We ran PET-OMat-S (machine-learned potential) on K6AsBi (P-6m2) and found that its compression modulus is 11 GPa.
We ran HSE12s on Zr2VCo2Cu (C2/m) and found that its compression modulus is 156 GPa.
We ran PET-OMat-S (machine-learned potential) on La5Ag4Al (P4/mmm) and found that its compression modulus is 49 GPa.
We ran PET-OMat-S (machine-learned potential) on KSrRhH6 (F-43m) and found that its compression modulus is 32 GPa.